DFT results

According to r2SCAN meta-GGA, TiMo<sub>4</sub>Mn<sub>3</sub> in No. 166 has a bulk modulus of 150 GPa.
At the r2SCAN meta-GGA level, BiThPaO<sub>6</sub> in No. 44 shows a bulk modulus of 192 GPa.
According to r2SCAN+rVV10, stannite Ag<sub>2</sub>ZnSiS<sub>4</sub> has a bulk modulus of 72 GPa.
According to r2SCAN meta-GGA, BaPd<sub>2</sub>Al<sub>2</sub> in No. 139 has a bulk modulus of 50 GPa.
According to r2SCAN+U, BaFe<sub>6</sub>O<sub>10</sub> in No. 196 has a bulk modulus of 70 GPa.
At the r2SCAN+rVV10 level, NaSrAuHgAs2 in Pmma shows a bulk modulus of 50 GPa.
At the r2SCAN+U level, TiVO<sub>4</sub> in No. 38 shows a bulk modulus of 203 GPa.
According to r2SCAN+U, GdNi<sub>3</sub>O<sub>6</sub> in No. 12 has a bulk modulus of 132 GPa.
At the r2SCAN meta-GGA level, Bi<sub>3</sub>Th<sub>4</sub>PaO<sub>15</sub> in No. 160 shows a bulk modulus of 131 GPa.
According to r2SCAN+U, Ba<sub>6</sub>Ni<sub>5</sub>O<sub>15</sub> in No. 155 has a bulk modulus of 109 GPa.
According to r2SCAN meta-GGA, LiAlH<sub>4</sub> in No. 14 has a bulk modulus of 43 GPa.
According to r2SCAN meta-GGA, Na<sub>3</sub>FeAs<sub>2</sub> in No. 72 has a bulk modulus of 29 GPa.
At the r2SCAN+U level, MgVSi<sub>2</sub>O<sub>6</sub> in No. 15 shows a bulk modulus of 143 GPa.
According to r2SCAN meta-GGA, Mg4Fe4Co2AlGe6 in Cmm2 has a bulk modulus of 83 GPa.
According to r2SCAN meta-GGA, Zr<sub>4</sub>TaWTc<sub>4</sub>C<sub>5</sub> in No. 99 has a bulk modulus of 267 GPa.
According to r2SCAN+U, Fe<sub>2</sub>TcO<sub>5</sub> in No. 165 has a bulk modulus of 206 GPa.